DFT results

Q: What does r2SCAN+rVV10 give for PAt3O4 (space group P4/n)?
A: The magnetic moment per atom is 0.0 Bohr magnetons per atom.